CdSnO2 (space group I-42d) (on the lattice of CdZnO2) was studied in WC, where its N(E) within ~0.2 eV of EF equals 0.275 states/eV per atom.